| formula | space group | case | method | remark | result |
|---|---|---|---|---|---|
| SiOCH, modeled as methylated amorphous SiO2 with 2.8 Si-CH3 and 1.4 OH per nm² | - | reaction [C2H3O2]* + RuCp2 → C5H5* + [C2H3O2]Ru(C5H5) (RuCp2 = bis(cyclopentadienyl)ruthenium) at a full inhibitor layer of acetic acid (bound by AcOH + OH* → C2H3O2* + H2O; 0.7 per nm²), 1.45 nm² of surface per supercell | rev-vdW-DF2//r2SCAN+rVV10 | not checked against measurements; one patch of a glass that a learned potential made; the slab may have a lower form | reaction energy including product desorption, relative to the separated reactants 2.68 eV |
| the gas-phase dissociative ionization e⁻ + WO2Et2 → WO2Et⁺ + C2H5 + 2 e⁻ | - | - | B2GP-PLYP-D3(BJ)//ωB97X-D3(BJ) | not checked against measurements | thermodynamic threshold (T = 0 K) 11.33 eV |
| Si | - | zinc-iron pair (Zn_Si–Fe_i), net spin moment: 4 μB for charge 0, 3 μB for charge -1 | DD-r2SCAN | such values missed their lab check | structural relaxation energy of the q = 0 state from the atomic positions of the q = -1 state 0.08 eV; HR factor, q = 0, starting at the q = -1 geometry 4.2; effective phonon frequency ħΩ for charge state 0 in the 0/-1 configuration coordinate diagram 19 meV; structural relaxation energy of the q = -1 state from the atomic positions of the q = 0 state 0.09 eV; HR factor, q = -1, starting at the q = 0 geometry 4.4; effective phonon frequency ħΩ for charge state -1 in the 0/-1 configuration coordinate diagram 20 meV |
| single gas-phase pair of neutral P and Cr atoms | - | lowest state found, referenced to the free atoms | scalar-relativistic ωB97M-V | not checked against measurements | interatomic potential energy U(r) at r = 0.2 Å 6985.7 eV; interatomic potential energy U(r) at r = 0.25 Å 4475.3 eV; interatomic potential energy U(r) at r = 0.3 Å 2965.5 eV; interatomic potential energy U(r) at r = 0.35 Å 2010.1 eV; interatomic potential energy U(r) at r = 0.4 Å 1411.2 eV; interatomic potential energy U(r) at r = 0.45 Å 1023.6 eV |
| Ni(CH2CHCH2)Cp adsorbed on Ni(111) | - | - | optB88-vdW//rev-vdW-DF2 | the same calculation in rev-vdW-DF2 missed its lab check on binding energies | harmonic ΔG_ads at 200 °C, 10 Pa 0.21 eV; harmonic ΔG_ads at 300 °C, 10 Pa 0.47 eV; harmonic ΔG_ads at 400 °C, 10 Pa 0.73 eV |
| cubic W | No. 229 | N bound to a monovacancy, N neighboring 5 W, incl. vacancy formation, μ_N from NH3 with H2 as product | RPBE on rescaled r2SCAN geometries | not checked against measurements | solution energy E_sol excluding zero-point energy 3.38 eV; energy of solution corrected for zero-point vibrations using r2SCAN frequencies 2.98 eV |
| α-Al2O3 | No. 167 | carbon-vacancy pair (C_O–V_O), q = -1, S = 1/2, approximately C1 symmetry | DD-PBE0 on HSE06 geometries | - | total spin-up minus spin-down population of the Al atoms 0.58 electrons; total spin-up minus spin-down population of the C atoms 0.19 electrons; total spin-up minus spin-down population of the O atoms 0.22 electrons |
| gaseous Hf(CH2tBu)Cl3 | - | name: trichloro(neopentyl)hafnium | ωB97M-V//ωB97X-D3(BJ) | - | C(2p) character of the hole left by vertical ionisation 69 %; Hf(5d) character of the hole left by vertical ionisation 13 %; H(1s) character of the hole left by vertical ionisation 6 %; rms radius of the hole orbital for vertical ionization 1.8 Å |